formula, space group, theory, remark, ΔH_mix relative to SrAuAs (P63/mmc) and CaAuAs (P63/mmc) [meV/atom]
Au4CaSr3As4, "C2/m, no. 12", PBEsol, doubtful: the cell and its end members may not have kept one structure, 3.724